Simulation summary

At the HSE06 hybrid DFT level, the (N_O + Hf_Si) complex in alpha-quartz SiO2 (charge +1, spin 1, about C1 symmetry, nucleus: O with 2 Si at 1.59 to 1.62 Å, 2.72 Å from the atom with the most spin) shows a Fermi contact hyperfine coupling a_iso of ¹⁷O of -0.84 MHz, a ¹⁷O anisotropic HFCC A_aniso (A∥ = A_iso + 2A_aniso) of -2.64 MHz, a ¹⁷O quadrupole coupling constant of -5.25 MHz, an EFG asymmetry parameter η of 0.30, a spin density integrated over the atom's Voronoi cell of 0.031 electrons and a spin-up minus spin-down p occupation in the atom's PAW sphere of 0.028 electrons.
At the HSE06 hybrid DFT level, the (Nb_Zr + Mg_Zr) complex in monoclinic ZrO2 in P21/c (charge -2, spin 1/2, about C1 symmetry, nucleus: O with 1 Zr at 1.98 Å, 1 Nb at 1.99 Å and 1 Mg at 2.16 Å, 1.99 Å from the atom with the most spin) shows a Fermi contact hyperfine coupling a_iso of ¹⁷O of 4.04 MHz, a ¹⁷O anisotropic HFCC A_aniso (A∥ = A_iso + 2A_aniso) of -4.04 MHz, a spin density integrated over the atom's Voronoi cell of 0.034 electrons, a site-projected net spin of s character (PAW sphere) of -0.001 electrons and a spin-up minus spin-down p occupation in the atom's PAW sphere of 0.004 electrons.
At the DD-PBE0 on HSE06 geometries level, the (Cu_i + Ba_Hf) complex in m-HfO2 (charge +1, spin 1, about C1 symmetry, nucleus: O with 2 Hf at 2.01 to 2.05 Å, 1 O at 2.04 Å and 1 Ba at 2.44 Å, 3.82 Å from the atom with the most spin) shows a Fermi contact hyperfine coupling a_iso of ¹⁷O of -30.5 MHz, a ¹⁷O anisotropic HFCC A_aniso (A∥ = A_iso + 2A_aniso) of -37.6 MHz, a ¹⁷O quadrupole coupling constant of -6.65 MHz and a spin density integrated over the atom's Voronoi cell of 0.441 electrons.
According to HSE06 hybrid DFT, the (Zn_Sn + Sb_Sn) complex in rutile SnO2 in P42/mnm (charge +1, spin 1, about C1 symmetry, nucleus: O with 2 Sn at 2.17 to 2.18 Å and 1 Zn at 2.22 Å, 2.9 Å from the atom with the most spin) has a Fermi contact hyperfine coupling a_iso of ¹⁷O of -24.8 MHz, a ¹⁷O anisotropic HFCC A_aniso (A∥ = A_iso + 2A_aniso) of -66.4 MHz, a ¹⁷O quadrupole coupling constant of -13.7 MHz, an EFG asymmetry parameter η of 0.11, a spin density integrated over the atom's Voronoi cell of 0.924 electrons and a site-projected net spin of s character (PAW sphere) of 0.013 electrons.